DFT results

trigonal AlGaNAs [P3m1, #156] by r2SCAN (remark: doubtful: it includes the strain energy of another functional's geometry) => heat of formation -0.5 eV per atom
KAlSTe [Pmm2] by r2SCAN => heat of formation -1.0 eV per atom